Q: What does ωB97X-D3(BJ) give for the gas-phase ligand-exchange reaction GaH2(CH3) + SiH4 → GaH3 + SiH3CH3?
A: The interatomic distance R(Ga-H) of the newly created bond in the first product is 1.57 Å, the Mayer bond order of the new Ga-H bond in the first product is 0.96, the q_Ga (Hirshfeld, product 1) is 0.40 e, the new Si–C bond length in the second product is 1.87 Å, the Mayer bond index for the Si-C bond formed in the second product is 1.10 and the Hirshfeld charge on Si in the second product is 0.31 e.